First-principles data

| formula | space group | system | method | remark | result |
|---|---|---|---|---|---|
| beta-Si3N4 | P63/m | S on N's site, on the N site with 3 Si neighbours at a mean 1.74 Å, net spin 1 μB at charge -2 and 0 μB at charge -3, in a metastable form at charge -3 | HISS | it has rearranged away from the named sites; one charge is never the lowest (negative U); such values missed their lab check | PL FWHM (0 K, hole capture, initial charge -3) 0.57 eV |
| wurtzite Ga0.75Sc0.25N with In on 2.08% of the cation sites | - | stress-free, one quasi-random Ga35Sc12InN48 cell | PBEsol | not checked against measurements | kt² 6.7 % |
| a free-standing (101) film of 5 cation layers cut from tetragonal (P42/nmc) ZrO2 | - | indexed on a 3.6 × 3.6 × 5.2 Å cell, with 6 H2O taken up on each face per 45 Å² cell | r²SCAN+rVV10 | not checked against measurements; some molecules are loosely bound and turn easily; sensitive to the arrangement of H | magnitude of the vacuum-level step across the film 0.02 eV; ionization energy shift with respect to the bare film (referenced to the bulk band edge, average of both faces) -1.78 eV |
| reaction Ru(MeCp)* → Ru(cyclo[C(CH2)CHCHCHCH])* + H* on Ru(0001) | - | - | rev-vdW-DF2 | this method puts whole depositions too far uphill | surface reaction energy ΔE, each adsorbate in its own cell -0.07 eV |
| bare Cu(111) with adsorbed Rh(acac)3 | - | coverage 0.67 per nm², intact | r²SCAN+rVV10 | - | closest nonbonded contact between adsorbate H and surface Cu 2.33 Å; maximum change in Rh–O bond length upon adsorption 0.020 Å |
| amorphous InGaZnO4 with a low mass density of 5.53 g cm⁻³ | - | 13 non-hydroxyl O atoms (those within 4 Å of the defect) at interstitial H (charge +1; as a hydroxyl; nearest metals Zn at 2.4 Å, Ga at 2.5 Å, Ga at 2.5 Å, In at 2.6 Å and In at 3.0 Å) | r2SCAN | not checked against measurements; a learned potential made the glass; without the cell's charged background, about 0.2 eV higher per unit of positive charge | mean initial-state O 1s core-level shift (CLS) in binding energy vs. the same atoms without the defect 0.11 eV |
| decomposition of surface-bound Al(CH3)Cl to surface-bound Al(CH3) and chlorine adatom on Rh(111) | - | - | rev-vdW-DF2 | the saddle is mainly another motion than the bond's breaking | length of the breaking Al-Cl bond in the transition state 2.40 Å; absolute value of the transition-state imaginary frequency, frozen slab 55 1/cm; net Bader charge on the adsorbate in the activated complex 0.77 e; zero-point energy correction to the forward activation energy -0.01 eV |
| BN | F-43m | interstitial Si | r²SCAN with HSE06 band edges | a lower state may be missing; the guest may have taken a host atom's site | minimum stable charge q_min 0.00 e |
| the gas-phase reaction NbI3 → NbI2 + I | - | - | r²SCAN-D4//PBE0-D3(BJ) | not checked against measurements | 298 K enthalpy of reaction 288.8 kJ/mol |
| amorphous SiO2 surface with OH at an areal density of 4.1 nm⁻² | - | surface O atom (bonded to Si, and to Si of the adsorbate; 0.3 Å below the adsorbate-free surface's top heavy atom; one of 2 alike) beside the adsorbed product of the step O-H* + O-SiCl3* → (O)2SiCl2* + HCl (earlier: SiCl4 binds at O-H and loses Cl as HCl), coverage 0.69 per nm² | r²SCAN+rVV10 | one small patch, and a learned potential made the glass; the surface is metastable, as it has a lower form; the product may have lower forms | O–Si bond length 1.63 Å; surface–adsorbate O–Si bond length 1.62 Å |
| splitting of surface-bound SiCl3F into surface-bound SiCl3 and one fluorine adatom on the molybdenum/silicon-terminated (110) face of tetragonal MoSi2 | - | - | rev-vdW-DF2 | this method missed its lab check; only an estimate, as no saddle converged | transition-state energy relative to the adsorbed reactant 0.98 eV; transition-state energy relative to the gas-phase reactant -0.81 eV |
| reaction ScO(OH)(g) + e⁻ → Sc(OH)(g) + O⁻(g) | - | - | ωB97M-V//ωB97X-D3(BJ) | not checked against measurements; spin-contaminated | thermochemical threshold at 0 K 5.07 eV |